DFT results

PBE+D4 gives rock-salt LaSe a calculated band gap of 0.00 eV. In experiments on it, the band gap is 0 eV (NaCl type, a metal, no gap). GGA-PBEsol predicts that Li3Mg2 (P3m1) has a lattice constant a of 3.096 Å and a lattice constant c of 25.25 Å. GGA-PBE predicts that monoclinic ZrO$_2$(010) (film 7.9 angstroms in thickness) has an electron affinity of 1.67 eV. In the lab, ZrO2 (phase not stated) shows an electron affinity of 2.4 eV. DFT-LDA predicts that the point defect Mo$_{Ta}$ (site 1 of 2) in monoclinic ordered HfTa$_{1.5}$Nb$_{0.5}$C$_3$ (P2/m) (substitution level 1/6) (remark: doubtful: it includes the strain energy of another functional's geometry) has a substitution energy of 1.66 eV.